DFT results

Ge<sub>4</sub>SSe<sub>3</sub> (#4), Ag<sub>Ge</sub> center (site 4 of 4), substituted fraction x = 1/16 / HSE06 hybrid DFT / calculated energy separation between the highest filled and lowest empty states 0.000 eV
ZrPd<sub>2</sub>Si<sub>2</sub> (#36), (010) facet, 16.8 Å thin film / r²SCAN+D3(BJ)-ATM+SOC / DOS within ~0.2 eV of E<sub>F</sub> 0.458 states/eV per atom
CrB2 (P63/mmc), neutral B vacancy (site 3 of 3), 48-atom cell / DFT (PBEsol) (remark: doubtful) / total magnetic moment per cell 1.407 μ_B
InGaSeTe (P3m1), sheet, 2 layers / rVV10 (remark: doubtful) / electron affinity 5.5 eV
Cd<sub>2</sub>ZnS<sub>3</sub> (#186), (10-10) facet, 3.5 Å thin film / DFT (PBEsol) / ionization potential (IP) 5.7 eV
Zr<sub>4</sub>PtCu (#123) / MACE-MPA-0 (machine-learned potential) / cell volume per atom 20 Å3/atom
Zr5Ti2N7 (I4/mmm), Nb substituting for Ti, 10% Nb / HSEsol / DOS within ~0.4 eV of E<sub>F</sub> 0.309 states/eV per atom
NbVF<sub>6</sub> (#225), Mo<sub>Nb</sub> center, substituted fraction x = 1/4 / r²SCAN+rVV10 (remark: not the ground state) / substitutional energy 1.3 eV
Ir<sub>2</sub>Rh<sub>7</sub> (#162) / DFT (PBEsol) / calculated VBM–CBM gap 0.0 eV
WHfTe2S2 (Cm) / rev-vdW-DF2 (remark: doubtful: it includes the strain energy of another functional's geometry) / heat of formation -0.7 eV/atom
Li2NiO2 (P-3m1), (0001) surface, 14.8 Å film / PBEsol+U / ionization potential (IP) 3.1 eV
Hf<sub>2</sub>PdAg<sub>3</sub> (#99), neutral Ag<sub>Hf</sub> center (next to 9 Ag and 1 Pd), calculated in a cell of 24 atoms / optPBE-vdW / DOS within ~0.4 eV of E<sub>F</sub> 0.440 states/eV per atom
Rb<sub>4</sub>Mg<sub>4</sub>BiAs<sub>3</sub> (#107) / optB88-vdW (remark: doubtful: it includes the strain energy of another functional's geometry) / heat of formation -0.8 eV/atom
CoNbGe<sub>2</sub> (#129), (100) facet, 12.9 Å thin film / BEEF-vdW / vacuum work function 4.6 eV
YTiIr<sub>2</sub>Al (#119), neutral V<sub>Ir</sub> center, calculated in a cell of 25 atoms / r2SCAN meta-GGA / mean outward relaxation of the nearest neighbours around the defect 0.044 Å / largest atomic shift in the host crystal 0.071 Å
RbCaH6N3 (C2/c), neutral H vacancy (site 2 of 3), 44-atom cell / HISS (remark: doubtful) / calculated largest E<sub>g</sub> near the Fermi energy 3.631 eV
Ti<sub>4</sub>AuC<sub>2</sub>Sb (#187), (11-20) facet, 7.8 Å thin film / r2SCAN meta-GGA / mean distance to the closest neighbouring atom 2.249 Å / film thickness (nucleus to nucleus) 7.667 Å / shortest nearest-neighbor distance 2.012 Å
MgSc<sub>3</sub>Ir<sub>2</sub> (#123) / DFT (PBEsol) / c<sub>33</sub> 86.73 GPa / c<sub>44</sub> 56.17 GPa / Poisson's ratio (Voigt–Reuss–Hill average) 0.247 / longitudinal wave velocity of the polycrystalline aggregate 4.338 km/s / v<sub>t</sub> (polycrystal) 2.514 km/s / Debye temperature Θ<sub>D</sub> from the average sound velocity 311.8 K
Cd3Zn5Te8 (Pmm2), neutral Te vacancy (site 5 of 6), 32-atom cell / r2SCAN meta-GGA / calculated largest E<sub>g</sub> near the Fermi energy 1.508 eV / calculated energy separation between the highest filled and lowest empty states 1.508 eV
ScInSe2 (R3m), (11-20) surface, 3.8 Å film / HSE06 hybrid DFT / specific surface energy 0.3 J m⁻²
Sc<sub>4</sub>Rh<sub>5</sub>In (#123) / MACE-MPA-0 (machine-learned potential) / cell volume per atom 17 Å3/atom
AgHg2BSe4 (I-4), Bi substituting for Hg (site 1 of 2), 1 in 8 / HSE06 hybrid DFT (remark: doubtful: it includes the strain energy of another functional's geometry) / substitutional energy 1.4 eV
Y2Pt3AgGe4 (P-4m2), neutral Pt-on-Y antisite, 30-atom cell, from the pure elements / HSE06 hybrid DFT (remark: doubtful: it includes the strain energy of another functional's geometry) / formation energy E<sub>f</sub> 4.0 eV
Mg2CdHgTe4 (Amm2), Bi substituting for Te (next to 1 Cd, 1 Hg and 2 Mg), 1 in 16 / MACE-MPA-0 (machine-learned potential) / substitutional energy 1.6 eV
Hf<sub>3</sub>Si<sub>2</sub> (#127), Co<sub>Si</sub> center, substituted fraction x = 1/12 / DFT (PBEsol) / substitutional energy 1.9 eV
Hf<sub>3</sub>Zr<sub>2</sub>C<sub>5</sub> (#139), neutral V<sub>Hf</sub> center (site 2 of 2), calculated in a cell of 50 atoms / r2SCAN meta-GGA / mean outward relaxation of the nearest neighbours around the defect 0.133 Å / largest atomic shift in the host crystal 0.138 Å
LaZr2Ir2 (I4/mmm), neutral La-on-Zr antisite, 25-atom cell, from the pure elements / HSE06 hybrid DFT (remark: doubtful: it includes the strain energy of another functional's geometry) / formation energy E<sub>f</sub> 1.4 eV
Ti<sub>2</sub>TaNbC<sub>2</sub> (#156) / HSE06 hybrid DFT / heat of formation -0.7 eV/atom
Ga<sub>4</sub>Al<sub>3</sub>Sb<sub>7</sub> (#1), neutral Al<sub>Ga</sub> center (site 2 of 2), 28-atom supercell, elemental reference states / PET-MAD-S 1.6 (machine-learned potential) / formation energy E<sub>f</sub> 0.0 eV
Zr<sub>5</sub>Sn<sub>3</sub>P (#193), Pb<sub>Sn</sub> center, substituted fraction x = 1/12 / r2SCAN meta-GGA / substitutional energy 0.6 eV
MgSc6HfN8 (C2/m), neutral N vacancy (next to 2 Hf and 4 Sc), 48-atom cell / HSE06 hybrid DFT / calculated largest E<sub>g</sub> near the Fermi energy 0.495 eV / calculated energy separation between the highest filled and lowest empty states 0.000 eV
SnGe7 (C2/m), neutral Ge vacancy (site 1 of 5), 32-atom cell / r2SCAN meta-GGA / mean outward relaxation of the nearest neighbours around the defect -0.324 Å / largest atomic shift in the host crystal 0.507 Å